Calculated properties

Crystal & Space group & Case & Functional & Remark & Result \\
\hline
clean alpha-Al2O3 (1-102) & - & ordered monolayer of the amine C12H27N (R-NH2 → RNH2*, R = dodecyl) & rev-vdW-DF2 & not checked against measurements; a small difference, which magnifies errors & incremental reaction energy per added molecule (2.74 → 4.11 nm⁻², negative if exothermic) -2.8 eV \\
the reaction RuO(CH2CHCHCH2)* → RuO* + CH2CHCHCH2* on Ru(10-15) & - & - & harmonic transition-state theory on rev-vdW-DF2 & this method missed its lab check on barriers & lg(k_rev/s⁻¹) at 300 °C, site-normalised, unit coverages 5.2 \\
amorphous InGaO_x (In/Ga = 2/1) & - & O atom (bonded to 3 In; 3.64 Å from the defect) at an O vacancy (charge 0; the missing O was bonded to 2 In and 1 Ga; nearest metals In at 1.7 Å, In at 1.9 Å, Ga at 2.0 Å, In at 3.6 Å and In at 3.8 Å) & HSE06 on r2SCAN geometries & such values missed their lab check; a learned potential made the glass & oxygen-17 quadrupolar coupling C_Q 5.37 MHz \\
amorphous GaZnO_x (Ga/Zn = 1/2) & - & Zn atom (neighbours O at 1.89, 1.92, 1.98 and 2.06 Å; nearest metal Zn at 3.00 Å; 2.43 Å from the defect) at interstitial H (charge +1; as a hydroxyl; nearest metals Ga at 2.3 Å, Zn at 2.4 Å, Ga at 2.4 Å, Ga at 2.6 Å and Zn at 2.7 Å) & DFT-r2SCAN & such values missed their lab check; a learned potential made the glass & QCC C_Q for Zn-67 21.4 MHz; EFG asymmetry parameter η 0.79 \\
transition state for diffusion of N into the Si/Ti-terminated C54-TiSi2(131) surface & - & axes a < b < c, the most weakly bound atom of an adsorbed layer of 9.5 N atoms/nm² (7 per cell), with the others left on the surface, between its most stable site up to 2.15 Å deep and that 2.15 to 4.3 Å deep & rev-vdW-DF2 & the layer reconstructs the surface, and other reconstructions may be lower & maximum host-atom displacement induced by all N atoms in the cell 1.20 angstrom; E_strain of the host lattice (whole cell, due to all N atoms) 4.04 eV \\
4H-SiC & P63mc & S on C's site next to Ti on Si's site, 4H polytype, charge +2, C3v symmetry & HSE06 at r2SCAN's lattice & - & average distance between the defect S atom and 3 neighboring Si atoms 2.184 angstrom \\
amorphous InZnO_x (In/Zn = 1/3) & - & nearest metal to an H on metal at an O vacancy holding two H (charge 0) & r2SCAN ΔSCF & not checked against measurements; a learned potential made the glass; some sites include a lasting rearrangement of the glass & mean Zn 2p core-level binding-energy shift over 11 Zn sites (relative to the Zn mean in the defect-free film) 0.17 eV; Zn 2p binding energy minus its mean value in the defect-free film (minimum over 11 Zn sites) -0.27 eV; XPS binding-energy shift of Zn 2p from the zinc average in the defect-free film (highest value among 11 sites where the probed atom is Zn) 0.46 eV; Zn 2p XPS BE shift variability between sites where the probed atom is Zn (1 SD, n = 11) 0.19 eV \\
amorphous InGaO_x (In/Ga = 1/2) & - & Ga atom (bonded to 4 O; to 5 O without the defect; 2.40 Å from the defect) at an O vacancy (charge 0; the missing O was bonded to 1 In and 2 Ga; nearest metals Ga at 1.5 Å, In at 1.9 Å, Ga at 2.4 Å, In at 3.2 Å and Ga at 3.6 Å) & DFT-r2SCAN & not checked against measurements; a learned potential made the glass; with the core hole its sign may differ & Ga 1s binding energy shift in the initial-state approximation, relative to the Ga mean in the pristine film -0.04 eV; initial-state gallium 1s core-electron binding energy minus that of the same atom without the defect 0.01 eV \\
perovskite SrZrO3 supercell of 8 formula units with 2 Zr replaced by Sc and 1 O removed & - & lowest arrangement found, stress-free, space group Pm, pseudocubic axes a ≤ b ≤ c & PBEsol on r2SCAN+rVV10 geometries & this method missed its lab check & high-frequency dielectric constant along a 4.52; relative permittivity at optical frequencies for E ∥ b 4.55; high-frequency dielectric constant along c 4.57 \\
O-deficient site (V_O) with added S close to the a-SiO2/a-InGaZnO4 interface & - & 6.4 Å into the amorphous InGaZnO4 from interface 1 & DFT-r2SCAN & one site in one model; a nearby site is lower; a lower state of another sort isn't counted; a lower structure may be missing; includes a wider rearrangement of the stack; not checked against measurements & detachment energy of sulfur as a free atom, with the charge state staying at +2 3.04 eV \\
a-SiO2 surface with OH coverage of 4.1 nm⁻² & - & etch step (*O)SiF3 + HF(g) + MeOH(g) → *OH + CH3OH(g) + SiF4(g) (HF breaking the last Si-O back bond, with MeOH as the proton's relay; once the site has reacted with 2 HF), at the Si that starts bonded to F at 1.56, F at 1.57, F at 1.57 and O at 1.60 Å, whose 1.60 Å bond breaks, 1.45 nm² cell & HSE06-D3(BJ)//r2SCAN+rVV10 with a CCSD(T) cluster correction & r2SCAN+rVV10 missed its lab check on barriers; a higher saddle may lie on the way; a lower path may exist; one patch of a glass that a learned potential made; one site of one small amorphous model; the saddle covers only a later part of the step; the saddle covers only part of the step; the surface is metastable, as it has a lower form & energy barrier for the reverse reaction, starting from an intermediate 0.64 eV \\
vacant As site close to the coherent, pseudomorphic Al0.25Ga0.75As/GaAs(001) interface & - & 5.0 Å into the Al0.25Ga0.75As from interface 1, at a site bonded to 1 Al + 3 Ga & DFT-HSE06 & one site in one model & M_tot (spin) for charge state +1 0.00 μ_B; smallest Al-Ga spacing across the vacancy for defect charge +1 3.00 angstrom \\